Computed values

LiLaBr4 (I41/a) by r2SCAN+rVV10 -> formation energy -2.08 eV per atom